With r²SCAN+rVV10, we obtain for a bilayer of ZrSSe (S-Zr-Se from the bottom) on GaSe midway between AbbA BaC and AbbA CbA stacking (stacking written from the bottom layer up, anion sites capitalized, lattice mismatch fully accommodated by strain) (remark: not checked against measurements) a ΔE vs. AbbA BaC stacking of 7.84 meV per unit cell, a vertical distance between the nearest atomic planes of adjacent layers of 3.268 Å and an electrostatic potential difference (vacuum above minus vacuum below) of -127.8 mV.